Simulation summary

Formula	Symmetry	Theory	Reflectance at 450 nm [%]	Reflectance at 550 nm [%]	Reflectance at 633 nm [%]	Reflectance at 650 nm [%]
Ca5Rh2Sn	I4/mcm	DFT-r2SCAN	50	51	50	51
CaAu3AlSn	C2/c	DFT-r2SCAN	67	68	70	70